With LDA, we obtain for TlScK2I6 (R3, rhombohedral) a ΔE_f of -1.48 eV per atom. With PBEsol, we obtain for Zn4SSe2Te (Pmm2) a ΔE_f of -0.62 eV per atom. Calculations on TiSnHf2O8 (Cmm2, orthorhombic) with r2SCAN yield a ΔE_f of -3.15 eV per atom. With rev-vdW-DF2, we obtain for AlGa4InSb6 (P3m1, trigonal) a ΔE_f of -0.11 eV per atom. Calculations on AlAuPdMg2 (C2/c, monoclinic) with HSE06 yield a ΔE_f of -0.64 eV per atom. Calculations on NbSrO3 (I4/mcm, tetragonal) with LDA (remark: doubtful: it includes the strain energy of another functional's geometry) yield a ΔE_f of -3.25 eV per atom. With r2SCAN, we obtain for V2Ta3TiN6 (R32, rhombohedral) a ΔE_f of -1.33 eV per atom. With MS0, we obtain for Cu3Ni2Sr (P6/mmm, hexagonal) a ΔE_f of 0.03 eV per atom. Calculations on Zn3HgMgS5 (R3m, rhombohedral) with PBEsol yield a ΔE_f of -0.79 eV per atom. Calculations on InZnTi4O2 (P-6m2, hexagonal) with PBEsol yield a ΔE_f of -1.41 eV per atom. Calculations on Ba3Tl2O6 (I4/mmm) with PBEsol yield a ΔE_f of -1.81 eV per atom. Calculations on Cu2SO (Fmmm, orthorhombic) with PBEsol yield a ΔE_f of -0.29 eV per atom. With PET-OMat-S (machine-learned potential), we obtain for Na2CN2 (C2/m, monoclinic) a ΔE_f of -0.54 eV per atom. Calculations on As2O2Te (I4/mmm, tetragonal) with r²SCAN+D3(BJ)-ATM yield a ΔE_f of -0.35 eV per atom. Calculations on ZnMo2Ti3 (Cmmm, orthorhombic) with rSCAN (remark: doubtful: it includes the strain energy of another functional's geometry) yield a ΔE_f of -0.17 eV per atom. With PBEsol, we obtain for Ba2Ga3Si (P6/mmm) a ΔE_f of -0.52 eV per atom. With vdW-DF-cx, we obtain for Sb2Te2Se (Immm, orthorhombic) a ΔE_f of -0.11 eV per atom. Calculations on GaCu2Mn (Fm-3m, cubic) with rSCAN (remark: doubtful: it includes the strain energy of another functional's geometry) yield a ΔE_f of -0.15 eV per atom. With PBEsol, we obtain for LuInSi2O7 (C2) a ΔE_f of -2.79 eV per atom. Calculations on NaYW2O8 (I-4) with PBEsol yield a ΔE_f of -2.57 eV per atom. Calculations on BiRbCl3F (Cm, monoclinic) with PBEsol yield a ΔE_f of -1.67 eV per atom. Calculations on In2PBi (R3m, rhombohedral) with PET-MAD-S 1.6 (machine-learned potential) yield a ΔE_f of -0.14 eV per atom. Calculations on RhNbTaTi (F-43m, cubic) with rSCAN (remark: doubtful: it includes the strain energy of another functional's geometry) yield a ΔE_f of -0.36 eV per atom. With OFR2, we obtain for AlPt2CdBa (I-4m2, tetragonal) a ΔE_f of -0.70 eV per atom. With HSE06, we obtain for antiperovskite AuCa3N a ΔE_f of -0.70 eV per atom. Calculations on WC-type ZrSe with r2SCAN yield a ΔE_f of -1.56 eV per atom. Calculations on Ag2BaSiSe2Te2 (C2, monoclinic) with PET-OMat-S (machine-learned potential) yield a ΔE_f of -0.65 eV per atom. Calculations on BaS3 (Aea2, orthorhombic) with PBEsol+D3(BJ) yield a ΔE_f of -1.46 eV per atom. Calculations on Ti5Zn (P-6m2, hexagonal) with WC yield a ΔE_f of -0.02 eV per atom. With N12, we obtain for Pt7Ni (Fm-3m) a ΔE_f of -0.03 eV per atom. With LDA, we obtain for In7Al (Fm-3m) a ΔE_f of 0.06 eV per atom. With r2SCAN, we obtain for CdNaPSe4 (I-4, tetragonal) a ΔE_f of -0.57 eV per atom.